r2SCAN meta-GGA gives Be and Sn co-doped wurtzite GaN (12.5% and 12.5% of cation sites, respectively) (σ = 0, monodomain, single SQS configuration, Ga36Be6Sn6N48) (remark: the same calculation in r2SCAN+rVV10 missed its lab check) a piezo coefficient d33 of 3.0 pm/V, a piezo coefficient d31 of -1.5 pm/V, a piezo coefficient d15 of -2.8 pm/V and a substrate-clamped piezoelectric response d33,f along c of 2.26 pm/V. DFT-LDA gives polar orthorhombic (Pca2_1) Hf0.5Zr0.5O2, Y on 6.25% of cation sites, compensating O vacancies on 1.56% of O sites, uncompensated O vacancies on 1.56% of O sites (0 GPa, Hf15Zr15Y2O62 quasirandom supercell, single configuration, single domain, 1-axis on the long axis, 3-axis on the polarization vector as defined from cubic fluorite) (remark: not checked against measurements) a piezo coefficient d33 of -3.9 pm/V, a piezo coefficient d31 of 0.1 pm/V, a piezo coefficient d32 of -2.6 pm/V, a piezo coefficient d15 of -1.4 pm/V, a piezo coefficient d24 of 7.7 pm/V and a substrate-clamped piezoelectric response d33,f along c of -4.75 pm/V. DFT-LDA gives wurtzite AlN with Be on 6.25% of the cation sites and compensating vacancies on 2.08% of the N sites (stress-free, one quasi-random Al45Be3N47 cell, single domain) (remark: the same calculation in r2SCAN+rVV10 missed its lab check) a piezo coefficient d33 of 6.6 pm/V, a piezo coefficient d31 of -2.6 pm/V, a piezo coefficient d15 of -3.0 pm/V and a substrate-clamped piezoelectric response d33,f along c of 4.89 pm/V. r2SCAN meta-GGA predicts that polar o-HfO2 with 3.12% of the cations replaced by Ce (0 GPa, Hf31CeO64 quasirandom supercell, single configuration, single domain, 1-axis on the long axis, 3-axis on the polarization vector as defined from cubic fluorite) (remark: not checked against measurements) has a piezo coefficient d33 of -1.7 pm/V, a piezo coefficient d31 of -3.6 pm/V, a piezo coefficient d32 of -1.7 pm/V, a piezo coefficient d15 of -3.0 pm/V, a piezo coefficient d24 of 6.6 pm/V and a substrate-clamped piezoelectric response d33,f along c of -3.27 pm/V. r2SCAN meta-GGA predicts that polar orthorhombic (Pca21) ZrO2 with La on 6.25% of the cation sites, Ga on 6.25% of the cation sites and compensating vacancies on 3.12% of the O sites (stress-free, one quasi-random Zr28La2Ga2O62 cell, single domain, axis 1 the long one and 3 along the polarization as counted from fluorite) (remark: not checked against measurements; the polar phase is strongly distorted) has a piezo coefficient d33 of 0.2 pm/V, a piezo coefficient d31 of 7.2 pm/V, a piezo coefficient d32 of -10.3 pm/V, a piezo coefficient d15 of -1.9 pm/V, a piezo coefficient d24 of 19.8 pm/V and a substrate-clamped piezoelectric response d33,f along c of -1.92 pm/V. HSE06 hybrid DFT gives wurtzite Zn0.67Mg0.33O with La on 8.33% of the cation sites and compensating vacancies on 4.17% of the cation sites (stress-free, one quasi-random Zn26Mg16La4O48 cell, single domain) (remark: the same calculation in r2SCAN+rVV10 missed its lab check) a piezo coefficient d33 of 16.0 pm/V, a piezo coefficient d31 of -8.1 pm/V, a piezo coefficient d15 of -17.0 pm/V and a substrate-clamped piezoelectric response d33,f along c of 7.73 pm/V. DFT-LDA predicts that Ca and Ta co-doped wurtzite GaN (25% and 12.5% of cation sites, respectively) (σ = 0, monodomain, single SQS configuration, Ga30Ca12Ta6N48) (remark: the same calculation in r2SCAN+rVV10 missed its lab check; functionals disagree widely) has a piezo coefficient d33 of 8.9 pm/V and a substrate-clamped piezoelectric response d33,f along c of 3.59 pm/V. r²SCAN+rVV10 gives wurtzite AlN with Ca on 6.25% of the cation sites and compensating vacancies on 2.08% of the N sites (σ = 0, monodomain, single SQS configuration, Al45Ca3N47) (remark: this method missed its lab check) a piezo coefficient d33 of 9.9 pm/V, a piezo coefficient d31 of -2.5 pm/V, a piezo coefficient d15 of -3.2 pm/V and a substrate-clamped piezoelectric response d33,f along c of 8.33 pm/V. r²SCAN+rVV10 gives polar orthorhombic (Pca21) Hf0.5Zr0.5O2 with Mn on 3.12% of the cation sites and compensating vacancies on 1.56% of the O sites (stress-free, one quasi-random Zr16Hf15MnO63 cell, single domain, axis 1 the long one and 3 along the polarization as counted from fluorite) (remark: not checked against measurements) a piezo coefficient d33 of -2.0 pm/V, a piezo coefficient d31 of -2.1 pm/V, a piezo coefficient d32 of -2.7 pm/V, a piezo coefficient d15 of -2.4 pm/V, a piezo coefficient d24 of 7.7 pm/V and a substrate-clamped piezoelectric response d33,f along c of -3.51 pm/V. r2SCAN meta-GGA predicts that Pca2₁ HfO2 with Gd on 3.12% and Ta on 3.12% of the cation sites (0 GPa, Hf30GdTaO64 quasirandom supercell, single configuration, single domain, 1-axis on the long axis, 3-axis on the polarization vector as defined from cubic fluorite) (remark: not checked against measurements) has a piezo coefficient d33 of -1.7 pm/V, a piezo coefficient d31 of -4.1 pm/V, a piezo coefficient d32 of -1.7 pm/V, a piezo coefficient d15 of -3.3 pm/V, a piezo coefficient d24 of 6.9 pm/V and a substrate-clamped piezoelectric response d33,f along c of -3.33 pm/V. r²SCAN+rVV10 predicts that wurtzite BeO with 41.7% Zn on the cation sublattice (σ = 0, monodomain, single SQS configuration, Be28Zn20O48) (remark: not checked against measurements; uncertain, as one strain is very soft) has a piezo coefficient d33 of 4.0 pm/V, a piezo coefficient d31 of -2.1 pm/V and a piezo coefficient d15 of -3.2 pm/V. r2SCAN meta-GGA predicts that charge-compensated Mo-doped polar orthorhombic ZrO2 (Pca2_1) with Mo on 6.25% and vacancies on 3.12% of the cation sites (0 GPa, Zr29Mo2O64 quasirandom supercell, single configuration, single domain, 1-axis on the long axis, 3-axis on the polarization vector as defined from cubic fluorite) (remark: not checked against measurements) has a piezo coefficient d33 of -2.6 pm/V, a piezo coefficient d31 of -11.1 pm/V, a piezo coefficient d32 of -5.1 pm/V, a piezo coefficient d15 of -7.0 pm/V, a piezo coefficient d24 of 6.5 pm/V and a substrate-clamped piezoelectric response d33,f along c of -6.45 pm/V. r2SCAN meta-GGA gives Si-doped polar orthorhombic (Pca2_1) HfO2 with Si on 6.25% of cation sites, the dopants filling adjacent cation planes normal to the polar phase's c axis in turn (zero stress, Hf30Si2O64 supercell, single domain, axis 1 ∥ long axis, axis 3 ∥ P (fluorite reference)) (remark: not checked against measurements; uncertain, as one strain is very soft) a piezo coefficient d33 of -1.7 pm/V, a piezo coefficient d31 of -7.4 pm/V, a piezo coefficient d32 of -0.6 pm/V, a piezo coefficient d15 of -9.2 pm/V and a piezo coefficient d24 of 5.8 pm/V. r2SCAN meta-GGA gives Pca2₁ ZrO2 with Ga on 3.12% and Ta on 3.12% of the cation sites (0 GPa, Zr30GaTaO64 quasirandom supercell, single configuration, single domain, 1-axis on the long axis, 3-axis on the polarization vector as defined from cubic fluorite) (remark: not checked against measurements) a piezo coefficient d33 of -1.9 pm/V, a piezo coefficient d31 of -5.9 pm/V, a piezo coefficient d32 of -3.0 pm/V, a piezo coefficient d15 of -5.0 pm/V, a piezo coefficient d24 of 9.8 pm/V and a substrate-clamped piezoelectric response d33,f along c of -4.31 pm/V. DFT-LDA predicts that Be and Ge co-doped wurtzite AlN (16.7% and 16.7% of cation sites, respectively) (σ = 0, monodomain, single SQS configuration, Al32Be8Ge8N48) (remark: the same calculation in r2SCAN+rVV10 missed its lab check) has a piezo coefficient d33 of 4.6 pm/V, a piezo coefficient d31 of -1.9 pm/V, a piezo coefficient d15 of -2.7 pm/V and a substrate-clamped piezoelectric response d33,f along c of 3.51 pm/V. DFT (PBEsol) predicts that wurtzite GaN with 8.33% Fe on the cation sublattice (σ = 0, monodomain, single SQS configuration, Ga44Fe4N48) (remark: the same calculation in r2SCAN+rVV10 missed its lab check; the gap is narrow, which makes responses unsure) has a piezo coefficient d33 of 2.9 pm/V, a piezo coefficient d31 of -1.5 pm/V, a piezo coefficient d15 of -3.1 pm/V and a substrate-clamped piezoelectric response d33,f along c of 2.03 pm/V.